Pd₁₂Cu₃In (P4/mmm, #123) by r²SCAN → average QTAIM atomic volume of Pd 15.5 Å³, average QTAIM atomic volume of Cu 11.2 Å³, average QTAIM atomic volume of In 14.2 Å³
K₂TiF₈ (C2/m, #12) by r²SCAN → average QTAIM atomic volume of K 20.5 Å³, average QTAIM atomic volume of Ti 6.4 Å³, average QTAIM atomic volume of F 15.7 Å³
YScZn (P6₃/mmc, #194) by r²SCAN → average QTAIM atomic volume of Y 18.4 Å³, average QTAIM atomic volume of Sc 16.1 Å³, average QTAIM atomic volume of Zn 34.2 Å³
Ba₂PtP₂ (C2/m, #12) by r2SCAN+rVV10 → average QTAIM atomic volume of Ba 26.7 Å³, average QTAIM atomic volume of Pt 25.2 Å³, average QTAIM atomic volume of P 26.7 Å³